Calculated properties

Zr(OiPr)4 adsorbed on α-cristobalite SiO2(101) with 4.9 single silanols per nm², molecular adsorbate, areal density 0.61 nm⁻² by r2SCAN+rVV10 (remark: at best metastable, as a reacted form is lower in r2SCAN+rVV10) -> shortest interfacial Zr-O bond, adsorbate Zr to substrate O 2.42 Å, shortest hydrogen bond donated by surface O-H groups, H···O distance 1.64 Å, largest change in zirconium-oxygen bond length on adsorption 0.088 Å, largest change in carbon-oxygen bond length on adsorption 0.028 Å
Zr(NMe2)4 adsorbed on hydroxylated rutile SnO2(110), with 4.7 terminal OH and 4.7 bridging OH per nm², coverage 0.78 per nm², intact by r2SCAN+rVV10 (remark: the gap nearly closes, so it's sensitive to the cell and method; at best metastable, as a reacted form is lower in r2SCAN+rVV10) -> shortest interfacial Zr-O bond, adsorbate Zr to substrate O 2.27 Å, closest H···N hydrogen-bonding contact, surface O-H as donor 2.00 Å, largest change in zirconium-nitrogen bond length on adsorption 0.139 Å, largest change in carbon-nitrogen bond length on adsorption -0.012 Å